Formula & Space group & System & Theory & Result \\
\hline
GeSiO$_4$ & Cmmm & (010) face, 15.3 Å slab & PBE+D3 & VBM depth below vacuum 7.64 eV \\
In$_4$SbP$_3$ & P$\bar{4}$3m & - & GFN1-xTB (tight binding) & Hill-averaged shear modulus G$_H$ 15.20 GPa; Hill-averaged Young's modulus 42.16 GPa; c$_{11}$ 78.51 GPa; c$_{12}$ 54.22 GPa; c$_{44}$ 17.65 GPa; Poisson's ratio (Voigt–Reuss–Hill average) 0.387 \\